First-principles data

cubic trinickel silicide [Pm-3m, cubic], vanadium replacing silicon, element-rich limits at μ_i = μ_i(pure element) or where a vacancy formation energy reaches zero, other compounds neglected by r²SCAN (remark: not checked against measurements) → solution energy (Ni-rich, V from bulk V) -0.77 eV, solution energy (Si-rich, V from bulk V) 0.97 eV
iPrOH adsorbed on bare β-Si3N4(0001), non-dissociative adsorption, θ = 0.67 nm⁻² by r2SCAN+rVV10 (remark: the surface is metastable, as it has a lower form; at best metastable, as a reacted form is lower in r2SCAN+rVV10) → deformation energy of the surface 0.12 eV, deformation energy of the adsorbate 0.13 eV, interaction energy of the deformed adsorbate and surface -1.07 eV, nonlocal dispersion term of the adsorption energy -0.30 eV
perovskite BaTiO3 with 6 Nd for Ba and 6 Al for Ti in 8 formula units, one quasi-random cell, stress-free, space group Ama2, pseudocubic axes a ≤ b ≤ c by PBEsol on r2SCAN+rVV10 geometries (remark: not checked against measurements) → mean Born effective charge of Al along a 2.96 e, mean Born effective charge of Al along b 3.24 e, mean Born effective charge of Al along c 3.24 e, mean Born effective charge of Ti along a 6.65 e, mean Born effective charge of Ti along b 5.36 e, mean Born effective charge of Ti along c 5.36 e
clean rutile SnO2 (110) surface, ordered monolayer of the carboxylic acid C3H6O2 (R-COOH → RCOO* + H*, R = ethyl, H* on a surface anion), packing density 3.11 molecules/nm², 2 per supercell by BEEF-vdW on rev-vdW-DF2 geometries (remark: not checked against measurements; sensitive to the slab's thickness) → reaction energy per molecule (from the uncoated surface and the gas, negative if favourable) -2.10 eV
splitting of adsorbed SiF into fluorine and silicon adatoms on the CoSi2(110) face with a mixed cobalt and silicon termination by rev-vdW-DF2 (remark: not checked against measurements) → reaction energy (each species adsorbed separately) 0.59 eV
interstitial O near the interface of GeO2 on Ge(001), 7.6 Å into the Ge from interface 1, bonded to 2 Ge at charge 0 by HISS (remark: one site in one model; shallow levels aren't counted) → stable charge across the gap of Ge 0.00 e
TiSi2O6 in non-crystalline form, reaction Si-O + H2O → Si-OH + H-O of one molecule with one Si-O bond, at one 1.66 Å bond chosen for a low-energy saddle point, where the Si under attack has 4 O neighbours and the leaving O has 1 Si and 1 Ti, its other bond lying at 142° to this one by r2SCAN+rVV10 (remark: this method missed its lab check on reaction energies; a learned potential made the glass; other bonds change too; the search is unsure in glasses with a metal; counted from a lower form of the glass) → reaction energy (from the free gas and the empty glass, negative if favourable) -0.77 eV
gas-phase dissociative ionization e⁻ + Nb(O)Et3 → NbEt3 + O⁺ + 2 e⁻ by r2SCAN-D4//ωB97X-D3(BJ) (remark: not checked against measurements) → thermochemical threshold energy at 0 K 21.62 eV
non-crystalline Ga-Zn oxide of metal composition Ga:Zn = 1:5, O atom (neighbours Zn at 1.91 Å (which has 4 O), Zn at 1.99 Å (4 O), Zn at 2.02 Å (5 O), Zn at 2.03 Å (4 O); 3.3 Å from the defect) at an O vacancy (charge 0; the missing O was bonded to 2 Ga and 1 Zn; nearest metals Ga at 1.3 Å, Ga at 1.5 Å, Zn at 2.6 Å, Zn at 3.1 Å and Zn at 3.1 Å) by HSE06 ΔSCF on r2SCAN geometries (remark: not checked against measurements; a learned potential made the glass) → core-level O 1s binding-energy shift (relative to its element's mean in the defect-free film) -0.26 eV
Al(C2H5)3 adsorbed on Al-terminated θ-CuAl2(001) precovered with 3.3 (Cp) per nm², 1.83 nm² cell by RPBE//rev-vdW-DF2 (remark: a rough estimate, and no saddle; the path's top lies elsewhere) → energy to press the molecule through the layer, relative to the gas 3.72 eV
Mo segregant at the N-terminated Ir(111)/TiN(111) coincidence interface, 1 solute per 1.02 nm², 16:13 surface unit cell match, twist angle 13.9°, TiN strain 0.8% and 0.8% by r²SCAN (remark: not checked against measurements; an idealized interface, with no sites tried inside the TiN) → segregation energy from a substitutional site in bulk Ir (negative if bound) (most stable site) -0.64 eV
1L-SnS2 on polar 1L-CuInP2Se6, (√3×√3)R30° on (1×1) supercells, strain on the polar layer, polarization reversed from away from SnS2 to toward SnS2 by optB86b-vdW (remark: not checked against measurements; sensitive to the choice of valence shells) → change in energy -0.60 meV/Å²
amorphous Y2O3, one H2 molecule, at one cell's lowest site, centred 2.44 Å from the nearest atom of the undisturbed glass, closest contact H to O 2.10 Å, at rest by r2SCAN+rVV10 (remark: a learned potential made the glass; for the intact gas, which may also react with the glass) → Bader charge of the molecule -0.07 e, bond length in the molecule 0.768 Å, largest displacement of an atom of the glass 0.05 Å, strain energy of the glass 0.02 eV
amorphous In-Ga-Zn oxide (In:Ga:Zn = 1:4:1), O atom (bonded to 3 Ga; 3.25 Å from the defect) at an O vacancy with one H 2.0 Å away (charge -1; as H on metal; the missing O was bonded to 1 In and 2 Ga; the metals nearest to the vacant site are Ga at 1.5 Å, In at 1.6 Å, Ga at 2.3 Å, Ga at 3.3 Å and Zn at 3.6 Å) by LAK on r2SCAN geometries (remark: such values missed their lab check; a learned potential made the glass; metals trap two of the electrons, and in HSE06 such forms are almost never as stable as charge +1) → quadrupole coupling C_Q of ¹⁷O 3.97 MHz
c-elemental silicon, substitutional selenium impurity complexed with a substitutional platinum impurity (Se_Si–Pt_Si), μ_tot(q = +1) = 1 μB, μ_tot(q = 0) = 2 μB by DD-r2SCAN (remark: the spin is unsure; from an extrapolated curve; such barriers missed their lab check, and real ones can be far lower) → classical capture barrier from the configuration-coordinate curves (electron capture at charge +1) 0.29 eV, classical capture barrier from the configuration-coordinate curves (hole capture at charge 0) 0.58 eV
N vacancy near the interface of SiO2 on Si3N4 (model 2), within a-SiO2, 0.4 Å beyond interface 2, first shell of 3 Si by TASK (remark: one site in one model; includes a wider rearrangement of the stack; the defect moves or rebonds away from this site; the same calculation in HSE06 missed its lab check) → transition level above valence band of amorphous Si3N4 (+1/-1) 1.93 eV
TiN(111) with a full NH adlayer extending the nitrogen sublattice, surface N atom (bonded to H and 3 Ti, and to B of the adsorbate; donating 2 H bonds to N; 0.2 Å above the adsorbate-free surface's top heavy atom) beside intact adsorbed BF3, adsorbed at a surface density of 1.08 × 10¹⁴ per cm² by RPBE ΔSCF on r2SCAN+rVV10 geometries (remark: its lab check passed, but had no case like this; an idealized termination) → core-level N 1s binding energy (from the Fermi level, calibrated to one measured line) 397.12 eV, core-level N 1s binding-energy shift (relative to the substrate's own line) -0.10 eV
wurtzite gallium mononitride [P63mc, hexagonal], interstitial copper (Cu_i), defect charge of +1 by PBEsol (partly with r2SCAN force constants) + T-matrix (remark: not checked against measurements; the defect's scattering is probably a little low; a charged defect's resonance can depend on the cell's size) → lowest resonant phonon-scattering frequency (sharp or broad, from the scattering phase shifts) 2.7 THz
am-Ga2O3, O atom (bonded to 3 Ga; 2.89 Å from the defect) at an O vacancy (charge +2; the missing O was bonded to 3 Ga; nearest metals Ga at 1.9 Å, Ga at 2.4 Å, Ga at 2.7 Å, Ga at 3.0 Å and Ga at 3.2 Å) by HSE06 on r2SCAN geometries (remark: such values missed their lab check; a learned potential made the glass) → quadrupole coupling C_Q of ¹⁷O 6.33 MHz
clean Co(0001) surface, surface Co atom (bonded to 9 Co, and to 2 C of the adsorbate; 0.1 Å above the adsorbate-free surface's top heavy atom) beside intact adsorbed CoCp2, adsorbed at a surface density of 1.19 × 10¹⁴ per cm² by RPBE ΔSCF on r2SCAN+rVV10 geometries (remark: its lab check passed, but had no case like this; partly dissociated, with a bond stretched by over 18%; at best metastable, as a reacted form is lower; about the mean of a spin-split line) → core-level Co 2p3/2 binding-energy shift (relative to the substrate's own line) -0.20 eV
ligand-transfer intermediate in the gas-phase reaction Co(CH2CHCH2)(CO)3 + AlI3 → CoI(CO)3 + Al(CH2CHCH2)I2, S = 0, new bonds formed and old bonds not yet broken by ωB97X-V → total Hirshfeld charge on the first reactant's atoms 0.19 e
4H-SiC [P63mc], Cl on C's site next to P on Si's site, 4H polytype, charge +1, Cs symmetry, local vibrational mode: the 3rd highest of 3, mostly of atoms other than the defect's P, in a phonon gap by r²SCAN (remark: its lab check passed, but had no case like this) → harmonic wavenumber 672 cm-1, harmonic wavenumber (¹³C in place of ¹²C at a C 1.81 Å from the defect's P) 656 cm-1
h-BN [P63/mmc], B on N's site, at the measured lattice, charge +1, spin 1/2, about C1 symmetry by HSE (remark: the state is in doubt) → net spin on all the B atoms 0.79 electrons, net spin on all the N atoms 0.21 electrons
bare monoclinic ZrO2 (-111) slab, band of the skeletal bend at N bonded to two C and two Zr (mixed with the antisymmetric Zr-N stretch of N bonded to two C and two Zr; skeletal bend at Zr bonded to N and six O; the lower in wavenumber of 2 such; one mode per cell) at the reacting site after the step SiMe3(NMe2) → SiMe3* + NMe2*, supercell cross-section 1.3 nm² by GGA-PBEsol (remark: not checked against measurements; the product may have lower forms; less sure, as it couples to atoms that were held) → infrared intensity (per cell, field normal to the surface) 7.0 km/mol
hydroxylated α-Al2O3(0001), with 5.1 terminal OH and 5.1 bridging OH per nm², reaction O-H* + InMe3 → O-InMe2* + CH4 (first ligand exchange), 1.37 nm² cell by r2SCAN+rVV10 (remark: charges from the smooth valence density) → Bader charge of the reacting In atom at the transition state 1.29 e, Bader charge of the reacting C atom at the transition state -0.48 e
TS geometry for migration of atomic boron into Ru(10-11), θ_B = 1.5 atoms/nm², between the lowest energy minima in the depth ranges 0–2.15 Å and 2.15–4.3 Å by rev-vdW-DF2 → height of B above the clean surface's top atoms -2.58 Å, distance from B to the nearest Ru 1.90 Å, Bader charge of B 0.54 e
CH3CH(CH3)OH on N(CH3)2-precovered Mo(110) (4.5 N(CH3)2/nm²), cell cross-section 1.12 nm^2 by rev-vdW-DF2 (remark: this method missed its lab check on clean surfaces; it binds differently on the clean surface) → change in adsorption energy from the clean surface (positive if weaker) 0.70 eV
wurtzite AlN [P63mc], Os on Al's site, charge -1, spin 1, about C3v symmetry, nucleus: Os with 4 N at 2.11 to 2.17 Å, part of the defect and with the most spin by HSE (remark: transition-metal guests' couplings missed their lab check; much of the isotropic part may be the PAW potential's error; the PAW potential made test molecules' isotropic parts too large; the orbital term is left out, and may be large; the isotropic part lacks core polarization; in a test radical the isotropic part was over 25% off the all-electron value) → isotropic ¹⁸⁹Os hyperfine coupling a -184 MHz
hydroxylated anatase TiO2(001), with 4.7 terminal OH per nm², surface Ti atom (bonded to 5 O, and to Cl of the adsorbate; 1.6 Å below the adsorbate-free surface's top heavy atom; one of 2 alike) beside intact adsorbed SiCl4, coverage 0.78 per nm² by PBEsol ΔSCF on r2SCAN+rVV10 geometries (remark: its lab check passed, but had no case like this; the real surface's full reconstruction is left out; less sure for a transition metal in a compound) → core-level Ti 2p3/2 binding-energy shift (relative to the substrate's own line) -0.06 eV
amorphous Ga-Zn oxide (Ga:Zn = 1:2), Zn atom (bonded to 4 O; 2.89 Å from the defect) at an O vacancy with one H 3.8 Å away (charge -1; as H on metal; the missing O was bonded to 2 Ga and 1 Zn; the metals nearest to the vacant site are Zn at 1.7 Å, Ga at 1.8 Å, Zn at 2.1 Å, Zn at 2.4 Å and Zn at 2.8 Å) by r²SCAN (remark: not checked against measurements; a learned potential made the glass; metals trap two of the electrons, and in HSE06 such forms are almost never as stable as charge +1; without the cell's charged background, about 0.2 eV higher per unit of positive charge; with the core hole its sign may differ) → initial-state Zn 1s binding-energy shift (relative to its element's mean in the defect-free film) -0.41 eV, initial-state Zn 1s binding-energy shift (relative to the same atom without the defect) -0.24 eV
1L-ZrS2 on polar 1L-CuGaP2Se6, ZrS2 on the polar layer's Cu-free face, √3×√3 on 1×1 cells twisted by 30°, polar layer strained to fit with its dipole pointing away from the interface by rev-vdW-DF2 (remark: not checked against measurements) → electrostatic potential step (vacuum above minus below) -0.450 V
amorphous In-Ga-Zn oxide (In:Ga:Zn = 1:1:4), O atom (bonded to 1 Ga and 3 Zn; 3.68 Å from the defect) at an O vacancy (charge 0; the missing O was bonded to 3 Zn; nearest metals Zn at 1.6 Å, Zn at 1.7 Å, Zn at 2.1 Å, Zn at 3.0 Å and Zn at 3.0 Å) by LAK on r2SCAN geometries (remark: such values missed their lab check; a learned potential made the glass) → quadrupole coupling C_Q of ¹⁷O -2.76 MHz